Computed values

reduced-density amorphous InGaZnO$_4$ (ρ = 5.24 g cm⁻³), O atom (bonded to 1 In and 3 Zn; 3.96 Å from the defect) at interstitial H (charge -1; as a hydroxyl; nearest metals Ga at 2.5 Å, Zn at 2.5 Å, In at 2.7 Å, Zn at 3.0 Å and In at 3.1 Å) by DFT-r2SCAN (remark: not checked against measurements; a learned potential made the glass; it may ionize in a larger cell; metals trap two of the electrons, and in HSE06 such forms are almost never as stable as charge +1; includes a lasting rearrangement of the glass; without the cell's charged background, about 0.2 eV higher per unit of positive charge; with the core hole its sign may differ) -> O 1s binding energy shift without final-state effects, relative to the O average in the defect-free film -0.14 eV, defect-induced initial-state shift in the O 1s binding energy of the same atom -0.06 eV